At the r2SCAN+rVV10 level, TaB2(10-11)/InNbO4(110) shows a shortest nearest-neighbour distance across the interface of 1.46 angstrom and a dipole-induced potential shift at the interface of 0.380 eV.